r²SCAN predicts that the (130) surface of AcSnGe [Cmmm] has a WF of 3.84 eV.
r²SCAN gives the (112) face of Ti3Ge (titanium germanide) [I4/mmm] a WF of 4.13 eV.
r2SCAN+rVV10 gives the (121) face of Ni3B (nickel boride) [Pnma] (nonmagnetic calculation) a WF of 5.14 eV.
r²SCAN gives the (221) face of Pt-Ga compound Pt5Ga3 [Cmmm] a WF of 5.08 eV.
r²SCAN predicts that the (110) surface of TaNbRe2 [Fm-3m] has a WF of 4.72 eV.
r²SCAN gives the (130) face of Hf5ZrN4 (hafnium zirconium nitride) [Pmmm] a WF of 3.06 eV.
r²SCAN predicts that the (001) surface of MoSi2-type FeAl2 [I4/mmm] has a WF of 3.32 eV.
r²SCAN predicts that the (101) surface of NaCaPd8Al2 [P4/nmm] has a WF of 4.06 eV.
r²SCAN predicts that the (12-1) face of Ag-Zn compound Ag13Zn2 [P-1] has a WF of 4.32 eV.
r2SCAN+rVV10 gives a (201)-oriented In3Te2Se2 surface [C2/m] a WF of 4.45 eV.
r²SCAN predicts that the (10-14) face of MgHfAs2 (magnesium hafnium arsenide) [R-3m] has a WF of 4.44 eV.
r²SCAN gives the (010) surface of Mg6AgGa3 [P21/m] a WF of 3.75 eV.